At the DFT (PBEsol) level, SrCuNiP2 (I-4m2) shows a ΔHf of -0.74 eV/atom.
According to PET-OMAD-S (machine-learned potential), SrPt3Ga2 (P6/mmm) has a ΔHf of -0.86 eV/atom.
According to CAM-B3LYP, MnBeZn2O4 (I-42m) (-1.6% uniaxial strain along [110]) has a lowest optical phonon frequency at Γ (imaginary shown as negative) of 160.8 cm⁻¹.
According to HSE06 hybrid DFT, K2TlCl3 (Immm) (+1.5% biaxial strain in the (100) plane) has a calculated energy gap of 4.91 eV.
According to r2SCAN meta-GGA, In2Ga2BSb5 (I-4m2) (remark: without LO-TO splitting) has a highest Γ-point phonon frequency of 462 cm⁻¹.
According to vdW-DF2, SrO (P63/mmc) (on the lattice of BaO) has a calculated energy gap of 1.70 eV. Experiment gives unstrained SrO (Fm-3m) a band gap of 5.7 eV.
At the HSE06 hybrid DFT level, Sc6AlN7 (Immm) (-1.6% biaxial strain in the (001) plane) shows a lowest optical phonon frequency at Γ (imaginary shown as negative) of 135.6 cm⁻¹.
According to PET-MAD-S 1.6 (machine-learned potential), MgZnSeS (P1) (+2.4% biaxial strain in the (001) plane, other dimensions held) has a ΔE vs. the undeformed cell of 10.08 meV/atom and a direction-averaged in-plane stress σip (positive for tension) of 2.882 GPa.
At the r2SCAN meta-GGA level, La2InGa3Al4 (Amm2) (-0.8% uniaxial strain along [001]) shows a lowest optical phonon frequency at Γ (imaginary shown as negative) of 70.53 cm⁻¹.
At the r2SCAN meta-GGA level, PdBaAs (P-6m2) (on the lattice of LiBaAs) shows a density of states within about 0.2 eV of the Fermi energy of 0.727 states/eV per atom and a Fermi velocity averaged over the Fermi surface of 3.798 10⁵ m/s.
At the r2SCAN meta-GGA level, zincblende beryllium selenide (F-43m) (+3% biaxial strain in the (001) plane) shows a lowest optical phonon frequency at Γ (imaginary shown as negative) of 465.3 cm⁻¹, a direction-averaged lattice contribution to the thermal conductivity at 300 K of 81.19 W m-1 K-1, a basal-plane (⊥ c) lattice thermal conductivity at T = 300 K of 82.10 W m-1 K-1, a lattice thermal conductivity κL along c at 300 K of 79.38 W m-1 K-1 and an isotopically pure lattice thermal conductivity κ_pure at 300 K, averaged over x, y and z of 162.7 W m-1 K-1.
At the r2SCAN+D3(BJ) level, InSb3SSe5 (Cm) shows an electron effective mass m* of 0.27 mₑ.